Cd3V2O8 (P4332) was studied in r2SCAN+U, where its compression modulus equals 99 GPa.

Within r²SCAN, Mo8Sc3N16 (R-3m, No. 166) is found to have a volumetric mass density of 6.84 g/cm³, a ΔE vs. competing phases of 48 meV/atom, a cohesive energy per atom of 5.84 eV atom⁻¹ and a N(EF) of 0.34 per eV per atom.

WTeSe (P63mc, No. 186) was studied in r²SCAN, where its E_form equals -0.32 eV atom⁻¹.

Within r²SCAN, Sc4TeS2 (Cmcm, No. 63) is found to have a V/N of 20.4 Å3/atom.

DyGaO3 (Ia-3) was studied in a learned potential, on slabs that it relaxed and DFT didn't, where its average surface energy of the equilibrium crystal shape from slabs relaxed with a machine-learned potential rather than DFT equals 1.52 J m⁻², its surface area share of the dominant form in the equilibrium morphology (slabs relaxed by ML potential, not DFT) equals 34 %, its flatness of the equilibrium crystal shape from slabs relaxed with a machine-learning potential rather than DFT equals 1, its elongation of the Wulff polyhedron based on surface slabs relaxed by a machine-learned force field instead of DFT equals 1 and its sphericity Ψ of the Wulff construction from slabs optimized with a machine-learned interatomic potential and not with DFT equals 0.96.

Within r²SCAN, ZrPa2N3 (P-3m1, No. 164) is found to have a net magnetization of 0.00 Bohr magnetons per atom.

WHg3O5 (P3, No. 143) was studied in r²SCAN, where its net magnetization equals 0.00 Bohr magnetons per atom.

indium molybdate (In2Mo3O12) (R-3c, No. 167) was studied in r2SCAN+rVV10, where its m*_DOS,e equals 13.31 m_e, its hole density-of-states effective mass equals 6.82 m_e, its minimum CB to CB+1 separation ΔE_min around the CBM equals 0.00 eV, its lightest principal electron mass equals 7.61 m_e, its electron effective mass in the heaviest direction equals 8.00 m_e and its splitting between the spin-up and spin-down conduction band minima equals 0.00 eV.